DFT results

1. gaseous VH3, name: vanadium trihydride: ωB97X-D3(BJ) Hirshfeld charge on the V atom 0.48 e, Hirshfeld charge on each H atom -0.16 e, Hirshfeld spin population on the V atom 2.09, Hirshfeld spin population on each H atom -0.03
2. amorphous InGaO_x (In/Ga = 1/1), O atom (bonded to 1 In and 2 Ga at 1.82 to 2.44 Å), sample 4, generated by quenching, no defect introduced: r2SCAN (remark: such values missed their lab check; a learned potential made the glass) quadrupole coupling C_Q of ¹⁷O 5.10 MHz, field-gradient asymmetry η 0.51
3. gaseous PhCN, name: benzonitrile: ωB97X-D3(BJ) C-N bond length 1.152 Å, shortest C-C bond length 1.393 Å, longest C-C bond length 1.447 Å, C-H bond length 1.092 Å
4. hydroxylated monoclinic HfO2(-111) surface (2.3 terminal OH/nm², 2.3 bridging OH/nm²), N atom (in C4H11HfN2; bonded to 2 C and Hf, and to Hf of the surface; N-C 1.47 to 1.48 Å, N-Hf 2.16 Å, N-surface Hf 2.55 Å) of the adsorbed product of the step O-Hf(NMe2)3* → O-Hf(NMe2)(NMeCH2)* + HNMe2 (earlier: Hf(NMe2)4 binds at O-H and loses NMe2 as HNMe2), adsorption density 0.76 nm⁻²: r²SCAN ΔSCF on r²SCAN+rVV10 geometries (remark: not checked against measurements; the product may have lower forms) core-level N 1s binding-energy shift (relative to N bonded to 2 C and Hf in gaseous Hf(NMe2)4) 0.38 eV, initial-state part of the N 1s shift (relative to N bonded to 2 C and Hf in gaseous Hf(NMe2)4) 1.47 eV, final-state (screening) part of the N 1s shift (relative to N bonded to 2 C and Hf in gaseous Hf(NMe2)4) -1.09 eV
5. the second transition state in the aqueous cleavage of the Si-O bond of Si(OSiH3)(CH3)2-OSiH3 (a cluster model of a low-k organosilicate) by water, 3 further explicit waters, in pure water, associative path; at this point: H transfer: ωB97M-V/SMD//B3LYP-D4 Si-O Wiberg bond order (bond to the leaving group) 0.48, intrinsic atomic orbital charge on the central Si 1.66 e, intrinsic atomic orbital charge on the leaving O -1.01 e
6. Al3Ir (P63/mmc), Ir self-interstitial: r2SCAN (remark: the lattice has imaginary phonons in one or more functionals; a host atom left its site as it relaxed; may depend on the cell's size) relaxation volume (192-site supercell) 8.0 Å³, distance from the defect atom to the nearest Al atom 2.43 Å
7. gaseous GaMe(OEt), name: ethoxo(methyl)gallium: ωB97M-V without VV10//ωB97X-D3(BJ) dipole moment 0.95 D
8. BCl3 adsorbed on Ni(111): rev-vdW-DF2 zero-point energy change on adsorption -0.02 eV, net Bader charge on the adsorbate -0.50 e, work function change on adsorption (one adsorbate per 0.85 nm²) -0.24 eV, highest harmonic wavenumber of the adsorbate 568 cm-1
9. amorphous InGaO_x (In/Ga = 1/5), O atom (bonded to 3 Ga; 2.75 Å from the defect) at interstitial H (charge -1; as H on metal; nearest metals Ga at 1.6 Å, Ga at 2.6 Å, Ga at 3.1 Å, Ga at 3.2 Å and Ga at 3.3 Å): r2SCAN (remark: not checked against measurements; a learned potential made the glass; usually not the lowest form at this charge; without the cell's charged background, about 0.2 eV higher per unit of positive charge; with the core hole its sign may differ) initial-state O 1s binding-energy shift (relative to its element's mean in the defect-free film) 0.25 eV, initial-state O 1s binding-energy shift (relative to the same atom without the defect) -0.50 eV
10. gas-phase dissociative ionization e⁻ + CH2OMe → OCH3 + CH2⁺ + 2 e⁻, parent molecule: methoxymethyl radical: PBE0-D3(BJ)//ωB97X-D3(BJ) (remark: not checked against measurements) thermochemical threshold energy at 0 K 14.55 eV
11. the reaction CH3CHOH* → CH2CHOH* + H* on Mo(110): optB88-vdW//rev-vdW-DF2 (remark: not checked against measurements) reaction energy (each species adsorbed separately) -0.49 eV
12. a shorted capacitor of wurtzite AlN (0001) between Ni-ended NiAl(001) electrodes, 8 cation planes thick, CsCl-type NiAl strained to fit the film, abrupt single-domain model: r²SCAN+rVV10 (remark: not checked against measurements; the electrode is strained by up to 6.0%) out-of-plane electric field in the film (negative if it opposes the polarization) -3.4 MV/cm
13. silicon carbide (P63mc), Ti_Si at the Si core of the vacancy-type Frank partial dislocation, 4H, 1/4[0001] Burgers vector, ⟨11-20⟩ line, (0001) fault, lowest core configuration found, one defect per 12.3 Å of dislocation line: r2SCAN distance from Ti to its nearest atom (in the bulk, charge 0) 2 Å, Löwdin charge of Ti (in the bulk, charge 0) 1.18 e, relaxation volume (in the bulk, charge 0) 5.3 Å³
14. gas-phase dissociation Y(vinyl)Cl2 → Y(vinyl)Cl + Cl: r²SCAN-D4//ωB97X-D3(BJ) (remark: not checked against measurements) bond dissociation energy at 0 K 5.38 eV
15. amorphous In-Zn oxide (In:Zn = 1:2), O atom (neighbours Zn at 1.92 Å (which has 4 O), Zn at 1.95 Å (4 O), In at 2.09 Å (6 O); 3.96 Å from the defect) at an O vacancy (charge 0; the missing O was bonded to 2 In and 2 Zn; nearest metals In at 1.5 Å, Zn at 1.9 Å, In at 2.6 Å, Zn at 3.0 Å and Zn at 3.0 Å): r2SCAN (remark: such values missed their lab check; a learned potential made the glass) quadrupole coupling C_Q of ¹⁷O 5.47 MHz, field-gradient asymmetry η 0.74
16. O vacancy filled by one H in amorphous In-Ga-Zn oxide, In:Ga:Zn atomic ratio 2:1:1, q = +1, d(H–Ga) = 1.71 Å, d(H–In) = 1.96 Å, d_min(H···O) = 2.74 Å: r2SCAN (remark: a learned potential made the glass; this method's wavenumbers just missed their lab check) highest harmonic wavenumber of H 1424 cm-1, Bader charge of H -0.47 e
17. HI* → H* + I* on Al/Co-terminated CoAl(110): RPBE//rev-vdW-DF2 (remark: not checked against measurements) reaction energy (each species adsorbed separately) -2.12 eV
18. orthorhombic (Pca2_1) HfO2(001) ferroelectric capacitor with O-terminated RuO2(100) electrodes at zero bias, 8 cation planes thick, rutile RuO2 strained to fit the film, abrupt single-domain model, polarization counted from cubic fluorite: HSE06 band edges on the r²SCAN+rVV10 line-up (remark: this method missed its lab check; an electrode reconstructed; sensitive to spin) electron barrier (interface that the polarization points away from) 4.50 eV, electron barrier (interface that the polarization points toward) 2.79 eV, hole barrier (interface that the polarization points away from) 1.60 eV, hole barrier (interface that the polarization points toward) 3.31 eV
19. Σ5 (210)[001] symmetric tilt grain boundary in bcc Ta: r2SCAN (remark: not checked against measurements; the cut leaves faces that lie above the crystal's plain ones; may depend on the cell's size) work of separation 4.50 J/m²
20. gas-phase dissociative electron attachment e⁻ + Ru(allyl)I → Ru(allyl)⁻ + I: ωB97M-V//ωB97X-D3(BJ) (remark: not checked against measurements; a ground state's spin is unsure; spin-contaminated; lacks the spin-orbit correction) thermochemical threshold energy at 0 K 2.87 eV
21. gas-phase electron-impact dissociative ionization WCl2Br2 + e⁻ → Cl⁺ + WClBr2 + 2e⁻: r²SCAN-D4//ωB97X-D3(BJ) (remark: not checked against measurements) thermochemical threshold energy at 0 K 17.09 eV
22. MoOI2 adsorbate on Mo5Si3(110), Si-terminated: detailed balance with unit sticking on rev-vdW-DF2 (remark: this method missed its lab check on binding energies) log10 of the desorption rate constant in s⁻¹ (200 °C) -31.0, log10 of the desorption rate constant in s⁻¹ (300 °C) -22.2, log10 of the desorption rate constant in s⁻¹ (400 °C) -16.0
23. polar orthorhombic (Pca21) HfO2 with Y on 12.5% of the cation sites and compensating vacancies on 3.12% of the O sites, with the dopants clustered on neighbouring sites, stress-free, Hf28Y4O62 cell, single domain, axis 1 the long one and 3 along the polarization as counted from fluorite: HSE06 (remark: not checked against measurements) piezoelectric constant e31 0.11 C/m², piezoelectric constant e32 -0.96 C/m², piezoelectric constant e15 0.19 C/m², piezoelectric constant e24 0.75 C/m²
24. the reaction Al(N(CH3)2)* → Al* + N(CH3)2* on Al-terminated Al3Ta(110): r²SCAN+rVV10//rev-vdW-DF2 (remark: the same calculation in rev-vdW-DF2 missed its lab check) activation barrier from the adsorbed reactant 0.49 eV